At the r2SCAN+rVV10 level, a top Hf atom (originally bonded to 6 F) carrying 2 NH3 on HfF4(100) (1.52 nm² cell) shows a net Bader charge on the Hf atom of 2.87 e, a net Bader charge of all ligands of 0.26 e, a displacement of the Hf atom away from the surface of 0.19 Å, a smallest bond length linking the hafnium atom to the surface of 2.09 Å and a number of bonds still linking the Hf atom to the surface of 5.
At the r2SCAN+rVV10 level, a top Hf atom (originally bonded to 6 F) carrying 1 tfac (the surface has 1 F fewer; tfac = trifluoroacetylacetonate) on HfF4(100) surface (1.52 nm² cell) shows a net Bader charge on the Hf atom of 2.90 e, a net Bader charge of all ligands of -0.56 e, a displacement of the Hf atom away from the surface of 0.01 Å, a smallest bond length linking the hafnium atom to the surface of 2.04 Å and a number of bonds still linking the Hf atom to the surface of 5.
At the r2SCAN+rVV10 level, a top Hf atom (originally bonded to already come out onto the surface, 6.3 Å from its site, and has 6 F) carrying 3 HCOO (the surface has 3 F fewer) on surface-fluorinated monoclinic HfO2(-111) (F coverage: 18.3 atoms/nm²) (in a rebuilt form of the surface, 1.31 nm² cell) (remark: the surface has many rebuilt forms, and lower ones may exist; the surface is metastable, as it has a lower form) shows a net Bader charge on the Hf atom of 2.85 e, a net Bader charge of all ligands of -2.06 e, a displacement of the Hf atom away from the surface of -0.06 Å, a smallest bond length linking the hafnium atom to the surface of 2.05 Å and a number of bonds still linking the Hf atom to the surface of 2.
According to r2SCAN+rVV10, a top Hf atom (originally bonded to 4 O and 3 Cl) carrying 2 PEt3 on Cl-terminated (-111) surface of monoclinic HfO2 with 9.2 Cl atoms per nm² (1.31 nm² cell) (remark: crowded by its periodic images; includes the strain of a crowded layer) has a net Bader charge on the Hf atom of 2.36 e, a net Bader charge of all ligands of 0.37 e, a displacement of the Hf atom away from the surface of 3.93 Å, a smallest bond length linking the hafnium atom to the surface of 2.55 Å and a number of bonds still linking the Hf atom to the surface of 3.
According to DFT-r2SCAN, Hf_Zr in rhombohedral PZT 50/50 (space group R3m) (remark: this charge state isn't settled) has a Bader charge of the Hf atom in charge state +4 of 2.67 e and a Bader charge of the Hf atom in charge state 0 of 2.67 e.
At the DFT-r2SCAN level, Hf_C in 3C-silicon carbide shows a Bader charge of the Hf atom in charge state +4 of 1.57 e, a Bader charge of the Hf atom in charge state +3 of 1.45 e, a Bader charge of the Hf atom in charge state +2 of 1.40 e, a Bader charge of the Hf atom in charge state +1 of 1.20 e and a Bader charge of the Hf atom in charge state 0 of 1.02 e.